Calculated properties

formula & system & functional & remark & result \\
\hline
fluorinated monoclinic HfO2(001), with 7.6 bridging F per nm² & recoil ejection of Hf from the surface, kick along the outward normal to the Hf atom, which has 4 Hf-O and 2 Hf-F bonds to the surface and lies 1.13 Å below the highest atom, 1.06 nm² cell at 0 K & r²SCAN molecular dynamics & not checked against measurements; may be off, as the trajectory didn't conserve energy well; it probably has to squeeze past another atom & threshold recoil energy (at which the Hf leaves as HfF2O) 16.9 eV \\
H-terminated Si(110) (one H per surface Si atom) & recoil ejection of SiH from the surface, kick 50° from the outward normal at a random open azimuth to the group SiH as a whole, which has 3 Si-Si bonds to the surface and whose Si lies 1.22 Å below the highest atom, 1.25 nm² cell at 0 K & r²SCAN molecular dynamics & this method missed its lab check on differences between elements' cohesive energies; it probably has to squeeze past another atom & recoil energy at the ejection threshold 12.1 eV; recoil-threshold to frozen-atom-removal energy ratio 1.66 \\
α-cristobalite SiO2(101) with 4.9 F per nm² & recoil ejection of F from the surface, kick along the outward normal to the F atom, which has 1 F-Si bond to the surface and is outermost, 1.63 nm² cell at 0 K & r²SCAN molecular dynamics & not checked against measurements & recoil energy at the ejection threshold 8.18 eV; recoil-threshold to frozen-atom-removal energy ratio 1.16 \\
(100) surface of TiN, initially bare, with 8.4 fluorine atoms added per square nanometer & recoil ejection of F from the surface, kick along the outward normal to the F atom, which has 1 F-Ti bond to the surface and is outermost, 0.71 nm² cell at 0 K & r²SCAN molecular dynamics & not checked against measurements & recoil energy at the ejection threshold 6.32 eV; recoil-threshold to frozen-atom-removal energy ratio 1.09 \\
rearranged NH$_{2}$/NH-functionalized a-Si$_{3}$N$_{4}$ surface & recoil ejection of Si(NH2) from the surface, kick along the outward normal to the group Si(NH2) as a whole, which has 3 Si-N bonds to the surface and whose Si lies 2.25 Å below the highest atom, 1.16 nm² cell at 0 K & r²SCAN molecular dynamics & not checked against measurements; a learned potential made the glass; the threshold for a recoil of one of its atoms alone could be quite different & threshold recoil energy (at which the Si leaves as Si(NH)(NH2)) 14.8 eV \\
Si$_{0.5}$Ge$_{0.5}$(100)-(2×1):H surface with one H bonded to each dimer atom & recoil ejection of GeH from the surface, kick along the outward normal to the group GeH as a whole, which has 2 Ge-Ge and 1 Ge-Si bonds to the surface and whose Ge lies 1.45 Å below the highest atom, 1.22 nm² cell at 0 K & r²SCAN molecular dynamics & not checked against measurements & recoil energy at the ejection threshold 8.51 eV; recoil-threshold to frozen-atom-removal energy ratio 1.41 \\